First-principles data

Formula & Space group & Method & Computed E$_g$ [eV] & observed \\
\hline
Zn2GaO2N & P63mc & r2SCAN+rVV10 & 1.5 & - \\
Ti2TaC2 & C2/c & DFT-r2SCAN & 0.0 & - \\
Ba$_3$Ga$_4$O$_9$ & P-1 & DFT-r2SCAN & 3.6 & - \\
Ca$_2$Ni$_6$P$_5$ & I4/mmm & DFT-r2SCAN & 0.0 & - \\
YAlTe$_3$ & Ama2 & evGW0 & 2.4 & - \\
Mg$_2$Ir$_5$AlB$_2$ & P4/mbm & DFT-r2SCAN & 0.0 & - \\
Ba$_3$(AsO$_4$)$_2$ & R-3m & G0W0 with spin-orbit coupling & 7.3 & - \\
double perovskite Ba$_2$NiMoO$_6$ & - & r2SCAN+U & 2.8 & - \\
wurtzite-stannite Cu$_2$CdGeS$_4$ & Pmn2$_1$ & r2SCAN+rVV10 & 0.8 & band gap = 2.05 eV (orthorhombic) \\
TaNb & Cmmm & DFT-r2SCAN & 0.0 & - \\
Ga$_8$BiAs$_7$ & F-43m & DFT-HSE06 & 0.6 & - \\
MgZn3Se4 & I-42m & DFT-HSE06 & 2.7 & - \\